Relaxed structures from a DFT study of these cases:
- an O vacancy with added H near the interface of amorphous Hf0.5Zr0.5O2 on amorphous SiO2
- an O vacancy near the interface of amorphous Hf0.5Zr0.5O2 on amorphous SiO2

They can include metastable forms and reference structures, such as a clean host or a free molecule. Learned potentials proposed many of the starting structures, and made any amorphous part.

A periodic cell (HHf20O150Si35Zr20, charge -1), relaxed in r2SCAN:
226
Lattice="11 0 0 0 11 0 0 0 24.4819" pbc="T T T"
O 7.033 3.718 0.055
Hf 8.011 7.375 0.118
Si 7.984 2.397 0.178
Zr 3.27 10.761 0.266
O 0.719 8.7 0.479
O 1.166 3.285 0.567
O 7.018 1.286 0.936
Hf 4.298 7.592 0.935
O 9.29 2.821 1.085
Zr 10.589 4.681 1.152
O 6.215 7.997 1.224
O 1.562 0.262 1.314
Hf 10.768 10.314 1.289
O 9.033 8.752 1.379
O 8.673 5.891 1.509
Zr 7.259 10.117 1.482
O 3.963 0.885 1.908
O 3.383 9.26 1.948
O 9.055 0.18 2.002
Zr 2.214 2.135 2.099
O 0.619 5.935 2.316
O 4.204 3.36 2.512
O 3.413 6.711 2.519
Hf 5.67 1.954 2.738
O 0.219 1.604 3.019
O 7.381 3.023 3
O 0.214 9.121 2.976
O 5.844 10.816 2.955
Hf 9.266 1.936 3.122
O 9.803 4.166 3.237
Hf 7.863 5.002 3.216
Hf 1.664 7.666 3.31
O 7.54 9.135 3.302
Zr 9.34 8.267 3.418
O 1.677 3.597 3.451
O 5.936 5.486 3.648
Zr 3.712 10.478 3.564
Zr 3.938 5.032 3.691
O 2.553 1.048 3.979
O 8.339 6.652 4.35
O 8.211 0.627 4.384
Zr 0.361 5.033 4.39
O 10.934 7.15 4.49
O 2.729 8.793 4.583
O 5.359 1.713 4.68
O 2.185 6.027 4.671
Zr 6.711 10.111 4.889
Hf 1.136 2.037 5.041
O 10.009 2.389 5.226
O 9.248 9.1 5.334
O 4.709 10.187 5.272
O 3.892 3.901 5.391
O 7.621 4.418 5.45
O 6.167 8.175 5.5
O 0.315 0.206 5.687
Zr 6.522 6.213 5.747
O 4.469 6.315 5.652
O 1.273 3.916 5.88
Zr 9.233 0.383 6.116
O 10.167 5.339 6.106
Hf 4.154 8.392 6.223
Zr 9.833 7.353 6.327
Hf 4.474 2.217 6.413
Zr 9.041 3.66 6.637
O 2.45 1.662 6.67
Hf 2.774 5.189 6.656
O 7.32 10.674 6.743
O 8.039 6.775 7.133
O 8.412 1.846 7.234
O 0.517 8.069 7.195
Zr 0.911 10.123 7.236
O 2.85 9.74 7.4
O 4.905 0.579 7.604
O 3.192 7.037 7.554
O 5.944 2.913 7.662
O 9.862 10.334 7.799
O 3.46 3.717 8.005
O 5.125 8.757 7.969
O 0.04 3.046 8.106
O 1.275 5.526 8.077
O 5.842 5.771 8.18
Zr 6.791 1.004 8.312
Zr 1.868 2.27 8.605
O 8.802 4.255 8.574
O 0.968 0.449 8.747
Hf 1.688 7.424 8.881
Hf 7.801 6.049 9.049
Hf 4.059 10.354 9.045
Hf 5.128 4.034 9.343
Zr 10.85 4.645 9.314
O 9.816 6.537 9.267
Hf 4.913 7.381 9.42
O 3.383 1.284 9.598
O 8.452 1.157 9.742
O 3.197 8.521 9.727
O 0.451 8.946 9.675
O 6.095 10.462 9.684
Zr 10.142 10.821 9.797
O 6.939 7.622 9.877
O 3.83 5.796 10.022
O 5.987 2.228 10.146
O 6.896 4.644 10.296
O 1.417 3.563 10.384
O 1.109 6.272 10.556
Hf 7.989 2.922 10.705
O 9.082 9.306 10.751
O 9.849 3.732 11.006
Zr 10.419 7.676 10.97
O 4.022 3.656 11.118
Zr 7.062 9.364 11.113
O 10.889 0.972 11.168
O 5.103 8.315 11.385
O 3.934 10.588 11.377
Hf 4.227 1.677 11.496
Hf 2.647 5.099 11.592
O 8.907 6.65 11.896
Hf 0.301 2.67 12.007
Si 4.181 9.294 12.322
O 7.348 10.889 12.287
O 2.394 1.901 12.404
O 7.882 2.413 12.565
O 0.385 7.76 12.651
O 5.447 1.56 13.019
O 1.129 4.377 13.1
O 3.518 5.923 13.141
O 7.23 8.168 13.094
O 2.884 8.722 13.095
Si 7.008 1.184 13.192
Si 8.37 7.007 13.36
O 5.208 9.687 13.549
Si 1.91 1.477 13.929
O 0.365 1.908 13.859
O 2.114 10.921 14.135
O 7.729 5.783 14.166
Si 0.064 7.593 14.216
O 9.785 4.242 14.308
O 9.454 7.718 14.34
Si 6.155 8.609 14.301
O 5.199 4.516 14.479
Si 4.379 5.927 14.539
Si 2.274 9.373 14.47
Si 0.365 4.616 14.568
O 5.353 7.267 14.611
O 7.41 0.856 14.717
O 0.544 6.195 14.837
O 2.842 2.306 14.931
O 0.848 8.79 14.937
Si 8.479 4.731 15.16
O 7.081 9.331 15.42
O 7.406 3.598 15.566
O 3.267 9.18 15.713
Si 5.817 3.909 15.875
O 3.543 5.964 15.917
Si 7.708 10.792 15.876
O 0.729 3.877 15.955
O 5.043 2.526 16.3
O 9.285 10.887 16.286
Si 3.505 2.079 16.395
O 9.046 5.489 16.473
O 3.283 0.551 16.8
O 0.373 1.397 16.949
O 5.647 5.012 16.987
Si 3.393 9.991 17.107
Si 0.966 2.911 17.232
O 6.987 0.178 17.26
Si 10.046 0.637 17.519
O 2.566 2.877 17.453
Si 4.174 5.939 17.497
O 4.87 9.762 17.618
O 5.211 7.195 17.883
Si 8.954 5.738 18.065
O 2.82 6.856 18.126
O 2.381 9.48 18.246
O 9.188 1.804 18.283
Si 6.176 10.286 18.32
H 3.874 4.852 18.445
O 7.702 6.582 18.506
O 0.236 3.399 18.607
O 10.265 6.551 18.565
O 10.343 10.556 18.694
O 8.793 4.328 18.826
O 6.943 8.966 18.829
Si 6.417 7.421 18.879
Si 9.73 3.076 19.14
Si 2.542 8.073 19.086
O 5.887 0.233 19.592
Si 10.668 7.288 19.944
O 1.153 7.861 19.875
Si 9.828 10.192 20.189
O 3.661 8.362 20.277
O 9.747 8.586 20.314
O 5.958 7.047 20.403
O 8.368 10.803 20.515
Si 6.938 0.501 20.773
O 9.632 2.821 20.759
O 7.129 2.088 20.919
O 10.489 6.202 21.159
Si 4.668 7.544 21.236
O 10.854 10.874 21.263
Si 8.316 2.836 21.714
O 3.834 6.303 21.87
O 7.786 4.317 22.084
O 6.278 10.952 22.137
O 5.291 8.504 22.428
Si 0.394 0.324 22.705
O 0.973 1.861 22.702
Si 10.651 6.593 22.723
O 1.04 7.49 22.698
O 5.175 4.247 22.777
O 2.567 4.109 22.913
Si 3.841 5.149 23.009
O 1.697 10.277 23.037
O 8.519 2.059 23.149
Si 6.073 9.726 23.135
Si 6.675 4.641 23.228
O 9.414 7.458 23.246
Si 1.93 2.803 23.636
O 6.774 6.173 23.642
Si 1.569 8.675 23.617
O 10.753 5.354 23.785
O 10.406 0.038 23.926
O 7.463 9.338 23.889
O 3.143 8.616 24.014
O 3.054 1.805 24.257
O 3.915 5.902 24.438
O 5.242 10.278 24.443

A periodic cell (HHf20O150Si35Zr20, charge +1), relaxed in r2SCAN:
226
Lattice="11 0 0 0 11 0 0 0 24.4819" pbc="T T T"
O 7.043 3.704 0.013
Hf 8.009 7.359 0.125
Si 7.996 2.387 0.156
Zr 3.276 10.776 0.258
O 0.761 8.683 0.471
O 1.178 3.3 0.556
O 7.039 1.28 0.924
Hf 4.294 7.6 0.937
O 9.303 2.815 1.057
Zr 10.598 4.679 1.173
O 6.217 7.983 1.196
O 1.552 0.279 1.295
Hf 10.781 10.289 1.26
O 9.047 8.737 1.385
O 8.666 5.87 1.482
Zr 7.293 10.13 1.49
O 3.965 0.893 1.893
O 3.393 9.274 1.924
O 9.09 0.18 1.996
Zr 2.225 2.155 2.091
O 0.606 5.958 2.337
O 4.208 3.362 2.492
O 3.401 6.716 2.513
Hf 5.678 1.961 2.721
O 5.851 10.83 2.943
O 0.24 1.665 3.023
O 7.391 3.025 2.972
O 0.224 9.129 2.968
Hf 9.278 1.948 3.108
O 9.802 4.177 3.231
Hf 7.852 5.004 3.192
Hf 1.661 7.673 3.313
O 7.547 9.151 3.303
O 1.715 3.644 3.442
Zr 9.35 8.283 3.431
O 5.924 5.491 3.623
Zr 3.713 10.491 3.553
Zr 3.915 5.026 3.672
O 2.566 1.071 3.97
O 8.33 6.661 4.323
O 8.224 0.643 4.375
Zr 0.354 5.056 4.399
O 10.932 7.17 4.514
O 2.736 8.812 4.576
O 5.381 1.733 4.67
O 2.181 6.045 4.681
Zr 6.712 10.14 4.88
Hf 1.139 2.067 5.02
O 10.004 2.421 5.225
O 9.251 9.112 5.348
O 4.71 10.213 5.263
O 3.898 3.924 5.392
O 7.603 4.428 5.423
O 6.172 8.206 5.492
O 4.473 6.342 5.644
O 0.309 0.239 5.65
Zr 6.521 6.242 5.694
O 1.276 3.931 5.883
Zr 9.234 0.414 6.114
O 10.161 5.354 6.118
Hf 4.163 8.415 6.211
Zr 9.832 7.375 6.345
Hf 4.488 2.236 6.392
Zr 9.011 3.687 6.612
Hf 2.783 5.216 6.648
O 2.458 1.67 6.657
O 7.325 10.698 6.742
O 8.026 6.769 7.12
O 8.417 1.87 7.242
O 0.522 8.107 7.208
Zr 0.928 10.159 7.184
O 2.858 9.749 7.385
O 4.9 0.604 7.597
O 3.218 7.055 7.569
O 5.948 2.933 7.663
O 9.894 10.36 7.792
O 3.458 3.742 8.008
O 5.13 8.793 7.968
O 0.056 3.051 8.135
O 1.276 5.56 8.07
O 5.819 5.787 8.213
Zr 6.793 1.017 8.299
Zr 1.884 2.283 8.569
O 8.806 4.273 8.571
O 1.015 0.439 8.733
Hf 1.692 7.461 8.867
Hf 7.794 6.065 9.04
Hf 4.036 10.385 9.026
Hf 5.131 4.044 9.335
Zr 10.847 4.677 9.288
O 9.809 6.572 9.273
Hf 4.914 7.409 9.398
O 3.392 1.329 9.611
O 8.452 1.141 9.745
O 3.198 8.553 9.73
O 0.456 8.955 9.727
O 6.074 10.498 9.684
Zr 10.182 10.813 9.788
O 6.946 7.652 9.869
O 3.806 5.832 10.047
O 5.987 2.247 10.156
O 6.899 4.656 10.293
O 1.434 3.612 10.407
O 1.101 6.293 10.544
Hf 7.998 2.934 10.664
O 9.101 9.311 10.766
O 9.855 3.75 10.989
Zr 10.436 7.675 10.994
O 4.014 3.681 11.136
Zr 7.082 9.411 11.057
O 10.925 0.981 11.159
O 5.118 8.348 11.376
O 3.896 10.623 11.387
Hf 4.226 1.704 11.499
Hf 2.616 5.118 11.523
O 8.931 6.597 11.906
Hf 0.297 2.699 11.961
Si 4.185 9.32 12.293
O 7.351 10.899 12.316
O 2.398 1.915 12.474
O 7.898 2.451 12.541
O 0.406 7.685 12.709
O 5.464 1.621 13.034
O 7.265 8.183 13.034
O 0.984 4.391 13.13
O 2.936 8.691 13.112
Si 7.027 1.226 13.167
O 3.467 5.944 13.152
Si 8.366 6.993 13.338
O 5.216 9.75 13.514
Si 1.774 1.357 13.888
O 0.303 1.988 13.87
O 1.687 10.771 13.903
O 7.661 5.786 14.158
Si 6.212 8.696 14.203
Si 0.052 7.493 14.26
O 9.439 7.679 14.35
Si 2.197 9.352 14.408
Si 4.324 6.132 14.48
O 5.397 7.349 14.544
O 9.635 4.167 14.609
Si 0.253 4.518 14.611
O 7.449 0.973 14.72
O 5.027 4.675 14.767
O 0.427 6.089 14.94
O 0.938 8.584 15.046
O 2.784 1.822 15.056
Si 8.356 4.877 15.306
O 7.129 9.389 15.336
O 3.266 9.489 15.616
Si 7.715 10.849 15.829
O 3.54 6.408 15.913
O 0.797 3.804 15.97
Si 5.596 3.837 15.993
O 7.191 3.897 15.957
O 5 2.382 16.279
O 9.273 10.889 16.308
Si 3.482 1.84 16.481
O 8.844 5.796 16.541
O 0.469 1.316 16.966
O 6.859 0.166 17.165
Si 1.007 2.847 17.242
Si 3.429 9.886 17.157
O 3.404 0.482 17.298
Si 4.267 6.285 17.34
O 2.655 2.888 17.435
O 4.737 4.605 17.392
Si 10.12 0.555 17.526
O 5.727 6.902 17.526
H 3.976 4.012 17.652
O 4.886 9.454 17.66
Si 9.018 5.718 18.138
O 2.389 9.137 18.132
Si 6.211 10.165 18.236
O 9.279 1.697 18.323
O 3.278 6.649 18.528
O 0.336 3.305 18.645
O 8.897 4.195 18.61
O 10.374 6.457 18.583
O 7.134 8.882 18.592
O 10.445 10.448 18.66
Si 6.598 7.378 18.838
O 7.849 6.428 18.951
Si 9.804 2.996 19.141
Si 2.631 7.986 19.248
O 5.936 0.027 19.562
O 1.266 7.558 19.894
Si 10.723 7.168 19.995
O 5.781 7.162 20.201
Si 9.915 10.134 20.171
O 9.905 8.528 20.313
O 3.608 8.506 20.431
O 8.416 10.668 20.442
Si 7.003 0.393 20.72
O 7.204 1.985 20.794
O 9.65 2.842 20.75
O 10.476 6.121 21.207
O 10.897 10.886 21.226
Si 4.664 7.602 21.282
Si 8.305 2.789 21.674
O 3.863 6.314 21.84
O 7.721 4.255 21.997
O 6.343 10.923 22.104
O 5.403 8.478 22.43
Si 0.412 0.323 22.695
O 0.973 1.865 22.692
O 1.03 7.508 22.665
O 5.162 4.248 22.753
Si 10.648 6.596 22.759
O 2.56 4.123 22.886
Si 3.838 5.154 23
O 1.713 10.277 23.02
O 8.502 2.031 23.112
Si 6.673 4.622 23.193
O 9.409 7.475 23.238
Si 6.123 9.741 23.152
Si 1.932 2.813 23.625
O 6.815 6.157 23.579
Si 1.594 8.673 23.599
O 10.77 5.373 23.819
O 10.405 0.007 23.888
O 7.5 9.36 23.913
O 3.175 8.612 23.969
O 3.062 1.817 24.236
O 3.917 5.917 24.416
O 5.248 10.303 24.407

A periodic cell (HHf20O150Si35Zr20, net moment 1 μB), relaxed in r2SCAN:
226
Lattice="11 0 0 0 11 0 0 0 24.4819" pbc="T T T"
O 7.079 3.721 0.074
Hf 8.033 7.362 0.137
Si 8.024 2.395 0.194
Zr 3.3 10.759 0.256
O 0.777 8.688 0.469
O 1.217 3.298 0.557
O 7.052 1.278 0.929
Hf 4.323 7.588 0.932
O 9.332 2.813 1.096
Zr 10.628 4.666 1.169
O 6.241 7.987 1.217
O 1.585 0.267 1.294
Hf 10.802 10.298 1.271
O 9.068 8.747 1.369
O 8.7 5.888 1.516
Zr 7.297 10.114 1.477
O 3.994 0.874 1.895
O 3.405 9.255 1.927
O 9.095 0.173 1.99
Zr 2.252 2.137 2.088
O 0.642 5.937 2.322
O 4.228 3.348 2.498
O 3.431 6.7 2.508
Hf 5.698 1.945 2.728
O 5.872 10.805 2.942
O 0.253 1.618 3.011
O 7.41 3.01 2.992
O 0.24 9.112 2.961
Hf 9.295 1.927 3.12
O 9.828 4.162 3.241
Hf 7.882 4.99 3.217
Hf 1.683 7.657 3.299
O 7.563 9.117 3.284
O 1.714 3.608 3.439
Zr 9.365 8.252 3.404
O 5.952 5.47 3.641
Zr 3.736 10.471 3.551
Zr 3.945 5.017 3.681
O 2.582 1.045 3.964
O 8.36 6.643 4.348
O 8.228 0.611 4.367
Zr 0.378 5.035 4.394
O 10.952 7.148 4.489
O 2.746 8.79 4.571
O 5.378 1.703 4.665
O 2.201 6.022 4.67
Zr 6.732 10.089 4.872
Hf 1.151 2.031 5.014
O 10.021 2.376 5.214
O 9.259 9.094 5.314
O 4.731 10.173 5.256
O 3.904 3.892 5.384
O 7.64 4.407 5.438
O 6.181 8.158 5.485
O 0.324 0.196 5.645
O 4.479 6.304 5.643
Zr 6.529 6.198 5.731
O 1.285 3.904 5.875
Zr 9.245 0.371 6.099
O 10.181 5.334 6.111
Hf 4.167 8.377 6.205
Zr 9.833 7.349 6.311
Hf 4.484 2.201 6.39
O 2.458 1.64 6.645
Zr 9.057 3.644 6.623
Hf 2.785 5.179 6.65
O 7.334 10.654 6.73
O 8.045 6.763 7.123
O 8.418 1.832 7.217
O 0.521 8.052 7.193
Zr 0.928 10.105 7.18
O 2.863 9.723 7.376
O 3.193 7.029 7.54
O 4.91 0.562 7.585
O 5.951 2.897 7.642
O 9.882 10.296 7.764
O 3.46 3.696 7.989
O 5.134 8.739 7.959
O 0.034 3.031 8.088
O 1.284 5.51 8.089
O 5.832 5.754 8.164
Zr 6.798 0.98 8.288
Zr 1.865 2.246 8.562
O 8.796 4.229 8.566
O 0.975 0.419 8.699
Hf 1.688 7.413 8.874
Hf 7.795 6.029 9.025
Hf 4.054 10.339 9.017
Hf 5.13 4.006 9.314
Zr 10.84 4.629 9.299
O 9.794 6.504 9.311
Hf 4.915 7.361 9.4
O 3.376 1.272 9.574
O 8.457 1.121 9.719
O 3.201 8.506 9.716
O 0.448 8.916 9.688
O 6.09 10.447 9.672
Zr 10.154 10.771 9.761
O 6.945 7.593 9.881
O 3.806 5.781 10.002
O 5.986 2.206 10.12
O 6.889 4.626 10.277
O 1.421 3.543 10.365
O 1.1 6.264 10.571
Hf 7.99 2.905 10.652
O 9.076 9.267 10.728
O 9.855 3.688 10.978
Zr 10.426 7.658 11
O 10.924 0.913 11.127
O 4.015 3.632 11.09
Zr 7.068 9.361 11.086
O 3.904 10.569 11.342
O 5.115 8.293 11.365
Hf 4.215 1.657 11.467
Hf 2.614 5.058 11.521
Hf 0.298 2.617 11.958
O 8.979 6.614 12.015
Si 4.186 9.281 12.275
O 7.375 10.893 12.266
O 2.397 1.874 12.421
O 7.865 2.438 12.524
O 0.379 7.878 12.689
O 5.444 1.557 12.988
Si 7.011 1.196 13.142
O 1.037 4.34 13.057
O 3.49 5.898 13.087
O 7.277 8.195 13.097
O 2.939 8.676 13.105
Si 8.406 7.041 13.441
O 5.231 9.725 13.472
O 0.326 1.883 13.83
Si 1.858 1.412 13.914
O 1.989 10.842 14.089
Si 0.077 7.599 14.242
Si 6.165 8.66 14.243
O 9.653 4.153 14.349
O 7.714 5.855 14.288
O 9.473 7.788 14.419
Si 0.251 4.556 14.507
Si 4.323 6.031 14.456
O 5.356 7.302 14.51
Si 2.329 9.336 14.47
O 7.427 0.923 14.681
O 5.072 4.603 14.684
O 0.445 6.133 14.764
O 2.79 2.159 14.982
O 0.998 8.641 15.053
Si 8.412 4.738 15.24
O 7.027 9.386 15.406
O 3.428 9.3 15.656
O 7.226 3.783 15.833
O 3.466 6.276 15.831
O 0.709 3.863 15.892
Si 7.646 10.855 15.851
Si 5.608 3.898 16.049
O 9.196 10.905 16.349
O 4.942 2.447 16.361
Si 3.391 1.995 16.47
O 9.146 5.408 16.514
O 0.299 1.432 16.946
O 3.091 0.507 16.996
Si 3.368 9.936 17.141
O 6.823 0.284 17.167
Si 0.892 2.945 17.202
O 5.083 4.822 17.296
Si 4.202 6.198 17.282
Si 10 0.655 17.55
O 2.495 2.92 17.46
O 5.301 7.362 17.535
O 4.761 9.845 17.875
Si 8.924 5.707 18.076
O 2.362 9.067 18.06
O 9.147 1.807 18.345
O 7.599 6.541 18.278
Si 6.175 10.379 18.317
O 3.094 6.468 18.434
O 0.155 3.479 18.553
O 10.176 6.557 18.615
O 7.025 9.037 18.649
Si 6.436 7.526 18.678
O 10.367 10.568 18.696
O 8.707 4.338 18.897
Si 2.594 7.864 19.133
Si 9.693 3.102 19.168
O 5.993 0.268 19.631
O 1.21 7.578 19.845
H 4.358 3.586 19.949
Si 10.666 7.223 19.992
O 5.902 7.119 20.158
Si 9.904 10.204 20.209
O 3.634 8.359 20.29
O 9.88 8.598 20.351
O 8.434 10.766 20.563
Si 7.032 0.517 20.82
O 9.699 2.86 20.786
O 7.225 2.104 20.93
O 10.454 6.16 21.205
Si 4.725 7.555 21.185
O 10.943 10.908 21.24
Si 8.389 2.862 21.75
O 3.958 6.279 21.82
O 7.84 4.335 22.11
O 6.342 10.988 22.172
O 5.401 8.515 22.325
Si 0.451 0.332 22.706
O 1.018 1.869 22.705
O 1.054 7.497 22.669
O 5.226 4.22 22.786
Si 10.667 6.592 22.756
O 2.616 4.113 22.886
Si 3.901 5.141 22.989
O 1.747 10.274 23.029
Si 6.125 9.727 23.124
O 8.578 2.068 23.169
Si 6.716 4.638 23.249
O 9.437 7.466 23.264
Si 1.982 2.813 23.629
O 6.792 6.178 23.634
Si 1.615 8.665 23.599
O 10.79 5.358 23.812
O 10.444 0.018 23.9
O 7.501 9.33 23.889
O 3.195 8.596 23.972
O 3.101 1.809 24.249
O 3.948 5.911 24.405
O 5.263 10.246 24.416

A periodic cell (HHf20O150Si35Zr20, charge -1), relaxed in r2SCAN:
226
Lattice="11 0 0 0 11 0 0 0 24.4819" pbc="T T T"
O 7.042 3.758 0.065
Hf 8.042 7.393 0.133
O 5.297 10.329 0.068
Si 7.974 2.425 0.183
Zr 3.3 10.838 0.219
O 1.198 3.305 0.544
O 0.645 8.809 0.46
Hf 4.318 7.676 0.908
O 7.007 1.333 0.953
O 9.301 2.843 1.054
Zr 10.628 4.691 1.171
O 6.247 8.013 1.202
O 1.639 0.31 1.265
Hf 10.802 10.447 1.343
O 9.054 8.784 1.374
O 8.712 5.94 1.529
Zr 7.283 10.141 1.5
O 4.005 0.947 1.869
O 9.03 0.217 2
O 3.401 9.301 1.955
Zr 2.249 2.174 2.076
O 0.672 5.963 2.298
O 4.225 3.424 2.504
O 3.482 6.771 2.508
Hf 5.696 2.005 2.703
O 0.207 1.53 2.911
O 5.879 10.843 2.947
O 7.408 3.073 3
O 0.258 9.174 2.959
Hf 9.275 1.967 3.118
O 9.847 4.184 3.221
Hf 7.919 5.047 3.25
Hf 1.718 7.715 3.286
O 7.568 9.132 3.298
O 1.605 3.564 3.423
Zr 9.39 8.289 3.385
Zr 3.775 10.527 3.54
Zr 4.042 5.113 3.699
O 6.014 5.547 3.66
O 2.579 1.08 3.934
O 8.235 0.658 4.379
Zr 0.415 5.073 4.373
O 8.44 6.685 4.378
O 0.011 7.197 4.46
O 5.362 1.716 4.63
O 2.249 6.045 4.64
O 2.756 8.837 4.578
Zr 6.763 10.11 4.885
Hf 1.172 2.067 5.005
O 10.058 2.415 5.185
O 4.765 10.186 5.242
O 3.892 3.892 5.333
O 9.303 9.143 5.295
O 7.704 4.454 5.456
O 6.225 8.164 5.492
O 0.342 0.227 5.572
O 4.538 6.287 5.646
Zr 6.604 6.223 5.844
O 1.307 3.936 5.862
Zr 9.283 0.395 6.099
O 10.238 5.38 6.082
Hf 4.195 8.384 6.171
Zr 9.895 7.403 6.282
Hf 4.497 2.22 6.362
O 2.455 1.636 6.635
Zr 9.136 3.687 6.628
Hf 2.818 5.183 6.642
O 7.403 10.662 6.729
Zr 1.023 10.173 7.096
O 8.488 1.872 7.221
O 8.17 6.827 7.169
O 0.566 8.128 7.185
O 2.937 9.735 7.337
O 6.008 2.934 7.525
O 3.222 7.056 7.491
O 4.956 0.604 7.566
O 10.001 10.358 7.755
O 5.199 8.787 7.895
O 3.517 3.686 7.95
O 0.129 3.04 8.126
O 1.34 5.533 8.077
O 6.001 5.784 8.072
Zr 6.86 1.018 8.287
Zr 1.928 2.236 8.598
O 8.913 4.278 8.555
O 1.14 0.366 8.691
Hf 1.716 7.466 8.84
Hf 4.109 10.379 8.996
Hf 7.933 6.078 9.094
Hf 5.29 3.978 9.223
Hf 5.032 7.426 9.318
Zr 10.94 4.634 9.356
O 9.927 6.522 9.371
O 3.48 1.327 9.576
O 6.138 10.488 9.639
O 8.537 1.074 9.713
O 3.271 8.498 9.655
O 4.012 5.754 9.839
O 7.039 7.687 9.786
O 0.518 8.907 9.791
Zr 10.275 10.758 9.78
O 6.18 2.24 9.975
O 6.993 4.646 10.246
O 1.524 3.578 10.455
O 1.238 6.286 10.523
Hf 8.107 2.883 10.636
O 9.187 9.29 10.824
O 0.007 1.061 10.979
O 4.142 3.572 10.966
O 9.945 3.704 10.987
Zr 10.521 7.626 11.098
Zr 7.15 9.418 11.062
O 5.194 8.373 11.23
O 3.889 10.583 11.249
Hf 2.846 5.114 11.278
Hf 4.106 1.643 11.549
O 8.861 6.645 11.867
Hf 0.364 2.64 12.116
Si 4.164 9.264 12.156
O 7.391 10.909 12.3
O 7.937 2.44 12.511
O 2.387 1.819 12.576
O 3.721 5.803 12.84
O 0.408 7.363 12.818
O 5.483 1.619 12.921
O 2.988 8.459 12.85
O 7.155 8.187 12.995
Si 7.038 1.237 13.142
Si 8.301 7.046 13.313
O 0.531 4.19 13.439
O 5.156 9.748 13.384
O 0.214 1.465 13.731
O 1.968 10.391 13.708
Si 1.719 0.929 13.893
O 7.628 5.862 14.165
Si 6.082 8.687 14.169
O 9.351 7.834 14.256
Si 3.977 6.362 14.355
Si 10.941 7.469 14.368
Si 2.332 8.829 14.409
O 5.283 7.359 14.565
O 7.383 0.984 14.704
Si 10.901 4.492 14.895
O 2.707 7.168 14.877
O 9.31 4.079 15.014
O 0.78 8.667 15.005
O 2.486 1.516 15.172
O 4.342 5 15.158
O 0.022 6.077 15.177
O 6.994 9.405 15.287
Si 8.044 4.979 15.463
O 3.325 9.471 15.573
Si 7.585 10.841 15.81
O 6.755 4.109 15.885
O 4.723 2.477 16.026
O 0.583 3.738 16.146
Si 5.158 4.029 16.139
O 9.121 10.82 16.337
Si 3.362 1.747 16.488
O 8.483 5.946 16.711
O 0.275 1.216 17.008
O 6.731 0.153 17.147
Si 3.509 9.79 17.11
O 3.599 0.388 17.306
Si 0.885 2.704 17.33
O 2.48 2.654 17.503
Si 9.927 0.509 17.561
O 4.712 4.42 17.637
O 4.939 9.273 17.658
O 5.794 6.694 18.132
O 2.454 9.074 18.111
Si 8.982 5.78 18.237
Si 6.188 10.094 18.223
O 9.078 1.673 18.344
O 8.865 4.222 18.602
Si 4.626 5.67 18.619
O 3.254 6.541 18.613
O 10.422 6.456 18.561
O 7.23 8.9 18.611
O 10.251 10.431 18.725
O 0.233 3.142 18.759
Si 9.673 2.955 19.149
Si 6.78 7.443 19.158
Si 2.688 7.932 19.232
O 8.068 6.529 19.328
O 5.892 10.94 19.565
O 1.283 7.649 19.914
H 4.874 5.136 19.956
Si 10.761 7.184 19.978
Si 9.82 10.114 20.251
O 3.684 8.48 20.424
O 9.908 8.512 20.386
O 6.077 7.483 20.612
O 8.322 10.61 20.619
Si 6.891 0.337 20.757
O 9.496 2.808 20.759
O 7.059 1.935 20.855
O 10.553 6.121 21.2
O 10.801 10.918 21.278
Si 4.692 7.682 21.412
Si 8.173 2.761 21.69
O 3.888 6.357 21.876
O 7.625 4.242 22.012
O 6.156 10.877 22.12
Si 0.372 0.395 22.708
O 0.962 1.928 22.657
Si 10.669 6.606 22.746
O 1.035 7.542 22.717
O 5.223 8.485 22.729
O 5.121 4.272 22.849
O 2.531 4.186 22.884
Si 3.811 5.207 23.032
O 1.67 10.342 23.001
O 8.409 2.029 23.135
Si 6.641 4.654 23.241
O 9.406 7.461 23.215
Si 6.088 9.754 23.241
Si 1.934 2.85 23.593
O 6.811 6.187 23.617
Si 1.52 8.762 23.625
O 10.777 5.386 23.819
O 7.515 9.393 23.897
O 10.421 0.162 23.965
O 3.089 8.716 24.041
O 3.089 1.852 24.159
O 3.861 5.985 24.439
